First-principles data

* BP (space group F4̄3m), intrinsic stacking fault (ISF) on (111): r2SCAN with an RPA correction fault energy per unit area 88.0 mJ/m²
* InN (space group P6₃mc), (101̄0) IDB*: HSE06 on r2SCAN geometries (remark: not checked against measurements) fault energy per unit area 194 mJ/m²
* Cu₃Pt (space group Pm3̄m), APB on (111), rigid-body shift (1/2)[11̄0]: RPBE on r2SCAN geometries (remark: the same calculation in r2SCAN missed its lab check) fault energy per unit area 48.4 mJ/m²
* BeO (space group P6₃mc), I1 stacking fault on (0001), 3% compressive strain normal to the plane, including the work done against the constant normal stress: PBEsol on r2SCAN geometries (remark: not checked against measurements) fault energy per unit area 45.4 mJ/m²
* ZnS (space group F4̄3m), APB on (110), after in-plane rigid-body translation from the ideal structure, free electron concentration 10×10²⁰ cm⁻³: HSE06 on r2SCAN geometries (remark: not checked against measurements; the cell has little or no gap) fault energy per unit area 939 mJ/m²
* SiC (space group P63mc), single Shockley stacking fault (4,2) on (0001), 6H polytype, Zhdanov numbers counted towards the Si face, under 3% tensile strain along the plane's normal, counting the work against that constant stress: HSE06 on r2SCAN geometries (remark: not checked against measurements) fault energy per unit area 1.9 mJ/m²
* InAs (space group F-43m), coherent twin boundary on (111), a rotation twin: LDA on r2SCAN geometries (remark: not checked against measurements) fault energy per unit area 17.1 mJ/m²
* AlN (space group P6₃mc), extrinsic stacking fault (ESF) on (0001): PBEsol on r2SCAN geometries (remark: not checked against measurements) fault energy per unit area 294 mJ/m²